Simulation summary

At the DFT-r2SCAN level, LuSiB3O8 (P21/c) shows a net magnetic moment μ of 0.0 μB per atom.